First-principles data

| Crystal | Symmetry | System | Method | V/N [Å³/atom] |
|---|---|---|---|---|
| AlIn2N4Sc | R3m | (0001) biaxial strain, ε = +1% | SevenNet-0 (machine-learned potential) | 12 |
| NbP (niobium phosphide) | Fm-3m | - | PW91 | 17 |